Computed values

Q: What does r2SCAN+rVV10//rev-vdW-DF2 give for RuF5 adsorbed on Al-terminated RuAl(100) (remark: the same calculation in rev-vdW-DF2 missed its lab check)?
A: The adsorption energy (negative if bound) is -9.21 eV and the formation energy (against Ru(s), HF(g) and H2(g)) is -5.16 eV.

Task: estimate the ωB97M-V/C-PCM//B3LYP-D4 result for the aqueous oxidation of the Ga-N bond of GaCl2(H2O)-NH2 (a cluster model of GaN) by H2O2 (3 further explicit waters, etchant at 1 mol/L, multistep oxidation) (remark: this method missed its lab check; the change with temperature is unreliable; probably too high, as this functional overestimates saddles with a long O-O bond; the metal has fewer neighbors than in many solids, so may react far more easily than its film; the metal may hold too few waters; ωB97M-V's barriers on metals are below measured ones).
Answer: log10 of the Eyring rate per bond in s⁻¹ (80 °C, 1 mol/L of etchant) -12.6

Task: estimate the RPBE on rescaled r2SCAN geometries result for O trapped at a vacancy of Ti in Ti2N (P42/mnm) (remark: not checked against measurements).
Answer: log10 of the vacancies per host atom needed to trap half of the O (100 °C) -6.5, log10 of the vacancies per host atom needed to trap half of the O (400 °C) -3.8 and log10 of the vacancies per host atom needed to trap half of the O (800 °C) -2.6

Task: estimate the HSE06-D3(BJ)//r2SCAN+rVV10 with a CCSD(T) cluster correction result for the etch step H2O2(g) → H2O (near the surface, with no covalent bond to it) + O (on its neighbour Si and the site's own Si), with the surface's Si-Si (the named bond) parted (the first reaction of H2O2 near the Si-Si back bond of (*Si)SiF3; once the site has reacted with 2 HF) on dimer-reconstructed Si(100)-(2×1) surface with each dimer atom capped by one H (periodic surface cell, 1.18 nm² in area) (remark: r2SCAN+rVV10 missed its lab check on barriers; another bond may react more easily).
Answer: activation barrier (from the adsorbed state) 0.92 eV, transition-state energy (relative to the separated reactants) 0.62 eV, reverse barrier 6.49 eV and overall barrier (largest rise from any state to a later one) 0.92 eV

Task: estimate the DLPNO-CCSD(T)/CBS//B3LYP-D4 plus ωB97M-V/SMD solvation result for the aqueous-phase reaction between SiHF(SiH$_3$)$_2$ and H$_2$O forming SiHF(OH)(SiH$_3$) and SiH$_4$ (in pure water, 1 M undissociated molecules, continuum solvation only) (remark: checked against only a few measurements).
Answer: Gibbs energy of reaction at 25 °C -107.0 kJ/mol

Task: estimate the DD-PBE0 result for nitrogen incorporated in place of oxygen in an amorphous oxide of In, Ga and Zn in the atomic ratio 10:1:1 (O site, first coordination shell in the undefected structure: 3 In at 2.01, 2.12, 2.14 Å) (remark: a learned potential made the glass; not checked against measurements, and a related check on crystals missed; one site in one model).
Answer: transition level below conduction band (+1/-1) 0.71 eV and transition level above valence band (+1/-1) 2.05 eV

Task: estimate the HSE06 + Boltzmann transport with a constant mean free path result for CoBe$_{12}$ (#139) (r2SCAN-relaxed structure) (remark: not checked against measurements).
Answer: transverse orbital magnetoresistance Δρ/ρ (averaged over three axes, with field times mean free path at 100 T nm) 0.79 %, transverse orbital magnetoresistance Δρ/ρ (averaged over three axes, with field times mean free path at 1000 T nm) 24 %, longitudinal orbital magnetoresistance Δρ/ρ (averaged over three axes, with field times mean free path at 100 T nm) 0.22 % and longitudinal orbital magnetoresistance Δρ/ρ (averaged over three axes, with field times mean free path at 1000 T nm) 3.4 %

Task: estimate the r2SCAN-D4//ωB97X-D3(BJ) result for the post-reaction complex in the gas-phase reaction of CH$_3$CH$_2$OH with Si(OCH$_3$)(OSiH$_3$)$_3$ to give Si(OH)(OSiH$_3$)$_3$ and CH$_3$CH$_2$OCH$_3$ (singlet; second reactant: a molecular model of a methoxy group; surface modeled: silica) (remark: not checked against measurements).
Answer: enthalpy at 298 K relative to the separated reactants -55.6 kJ/mol

Task: estimate the rev-vdW-DF2 result for *CH$_2$CCC → *CHCCC + *H over Ru(0001) (remark: this method missed its lab check).
Answer: activation barrier from the adsorbed reactant 0.62 eV

Q: What does GGA-PBEsol give for silicon-site germanium neighboring a silicon vacancy defect in fluorite-type nickel disilicide (in the lowest-energy configuration along its migration path) (remark: not checked against measurements)?
A: The relaxation volume is -7.8 Å³.

Q: What does r2SCAN ΔSCF on r2SCAN+rVV10 geometries give for a C atom (in CH3O; bonded to 3 H and O) of reacted Hf(OMe)4 (split into C3H9HfO3 (on O and Si) and CH3O (on Si)) on dried a-SiO$_2$ slab with a free OH coverage of 1.4 nm⁻² and strained Si exposed at the surface (surface concentration Γ = 0.69 nm⁻²) (remark: its lab check passed, but had no case like this; one small patch, and a learned potential made the glass; the surface is metastable, as it has a lower form; other products may be lower)?
A: The core-level C 1s binding energy (from the vacuum level of the adsorbate-free surface, calibrated to one measured line) is 291.89 eV.

Task: estimate the GGA-PBEsol result for BaAl$_2$Si$_2$ (#62) (relaxed using the r2SCAN functional, b the shortest axis and c the longest).
Answer: ballistic conductance per area (across the (111) plane) 0.0898 ×10¹⁵ S/m²

Task: estimate the scalar-relativistic CCSD(T) result for the isolated neutral Cu–Sr diatomic system (lowest potential curve found, separated-atom asymptote set to zero) (remark: not checked against measurements; less sure, as one determinant describes the pair poorly).
Answer: interaction energy (1.1 Å apart) 72.69 eV, interaction energy (1.2 Å apart) 46.72 eV, interaction energy (1.3 Å apart) 30.20 eV and interaction energy (1.4 Å apart) 19.64 eV

Q: What does r²SCAN give for Pd at the Σ3 (110) twist grain boundary in bcc Mo (one solute atom per 0.84 nm²) (remark: not checked against measurements)?
A: The free-surface segregation energy from a substitutional site in bulk Mo (negative if bound) (solute left where the cleavage finds it) is -1.22 eV.

Task: estimate the r²SCAN result for Pd$_3$Bi (#51) (r2SCAN-relaxed structure, c < b < a).
Answer: ballistic conductance per area (across the (111) plane) 0.404 ×10¹⁵ S/m²

Task: estimate the HSE06 on r2SCAN geometries result for an O atom (bonded to 2 In and 1 Ga; to 2 In, 1 Ga and 1 Zn without the defect; 3.67 Å from the defect) at an O vacancy (charge +2; the missing O was bonded to 2 Ga and 1 Zn; nearest metals Ga at 1.9 Å, Zn at 1.9 Å, Ga at 2.0 Å, Zn at 3.2 Å and Zn at 3.3 Å) in a-InGaZnO$_4$ (cooling rate 3 K/ps) (remark: such values missed their lab check; a learned potential made the glass).
Answer: quadrupole coupling C_Q of ¹⁷O 4.46 MHz

Q: What does PBEsol ΔSCF on r2SCAN+rVV10 geometries give for a C atom (in C7H12NOZr; bonded to 3 H and N; one of 2 alike) of the adsorbed product of the step O-Zr(C5H5)(NMe2)2* + H2O → O-Zr(C5H5)(NMe2)(OH)* + HNMe2 (earlier: ZrCp(NMe2)3 binds at O-H and loses NMe2 as HNMe2) on hydroxylated m-ZrO$_2$($\bar{1}$11) at a bridging OH coverage of 4.5 nm⁻² (surface concentration Γ = 0.75 nm⁻²) (remark: not checked against measurements; the product may have lower forms)?
A: The core-level C 1s binding-energy shift (relative to C bonded to 3 H and N in gaseous ZrCp(NMe2)3) is -0.89 eV.

Q: What does GGA-PBEsol give for the band of the torsion of OH bonded to Hf (3 modes per cell) on hydroxylated monoclinic HfO2(-111), with 2.3 terminal OH and 2.3 bridging OH per nm² (1.3 nm² cell) (remark: not checked against measurements; rough, from few k-points)?
A: The infrared intensity (per cell, summed over both in-plane directions) is 100 km/mol.

Task: estimate the PBEsol on HSE06 geometries result for silicon-site carbon neighboring a silicon vacancy defect in beta-silicon nitride (charge 0, spin 1, about C1 symmetry, nucleus: N with 1 N at 1.37 Å and 2 Si at 1.84 to 1.85 Å, 3.71 Å from the atom with the most spin) (remark: the ground state is unsure).
Answer: isotropic ¹⁴N hyperfine coupling a 10.6 MHz, axial ¹⁴N hyperfine coupling b (A∥ = a + 2b) 10.1 MHz, quadrupole coupling eQVzz/h of ¹⁴N 3.69 MHz and net spin on the atom (in its Voronoi cell) 0.383 electrons

Q: What does r2SCAN+rVV10//rev-vdW-DF2 give for the Si-terminated C49-TiSi$_2$(021) slab (cell edges a < c < b) with adsorbed SiI$_3$N(CH$_3$)$_2$ (remark: the same calculation in rev-vdW-DF2 missed its lab check on binding energies; some starts fell apart, so it may be short-lived)?
A: The harmonic free energy of adsorption at 10 Pa (200 °C) is 0.69 eV, the harmonic free energy of adsorption at 10 Pa (300 °C) is 0.99 eV and the harmonic free energy of adsorption at 10 Pa (400 °C) is 1.28 eV.

Task: estimate the B2GP-PLYP-D3(BJ)//ωB97X-D3(BJ) result for the gas-phase dissociative electron attachment e⁻ + SiMe2Ph → SiMePh + CH3⁻ (remark: not checked against measurements).
Answer: thermochemical threshold energy at 0 K 2.66 eV

Task: estimate the r2SCAN+rVV10 result for a free-standing α-Ga$_2$O$_3$(01$\bar{1}$2) thin film (corundum, R$\bar{3}$c, 14 cation layers) (pristine surface, indexed using lattice parameters 5.0, 5.0 and 13.4 Å) (remark: not checked against measurements).
Answer: effective coordination number in cation layer 7 (counted from the surface, mean of both faces) 5.7

Task: estimate the PBEsol on r2SCAN+rVV10 geometries result for Ruddlesden-Popper Ca3Ti2O7 ((001) film at 0% biaxial strain, space group Cmc21, the ideal Ruddlesden-Popper cell's axes a ≤ b) (remark: not checked against measurements).
Answer: mean Born effective charge of O along a -2.95 e, mean Born effective charge of O along b -2.95 e and mean Born effective charge of O along c -2.77 e

Q: What does PBEsol + Landauer transport give for the fcc Cu(111) / about 10 Å of melt-quenched W2N / fcc Cu(111) junction (the lowest in energy of 3 small samples, listed from the bottom up, close-packed rows parallel, the two leads twinned) (remark: the same calculation in r2SCAN missed its lab check on sharp joins of pure metals; a learned potential made the glass)?
A: The specific resistance is 2.42 fΩ m², the mean electron reflection probability is 73.0 % and the Landauer conductance per area is 0.3010 ×10¹⁵ S/m².